Simulation summary

DFT (r2SCAN) gives Mn2FeNi (P4mm) (+4.5% uniaxial strain along [100]) a total magnetic moment per atom of 1.6 μB/atom.
hybrid DFT (HSE06) gives Cd3Mn2Te5 (#166) (magnetic ordering: ferromagnetic) a total magnetic moment per atom of 1.0 μB/atom.